Simulation summary

Within HISS, strontium palladium nickel arsenide (Sr2PdNi3As4) in P-4m2 is found to have a DOS within ~0.4 eV of EF of 0.412 states/eV per atom.
Within OFR2, a neutral Pt vacancy (site 2 of 2) in Pt4AgZn5 in P4/mmm (40-atom cell) is found to have a DOS within ~0.4 eV of EF of 0.247 states/eV per atom.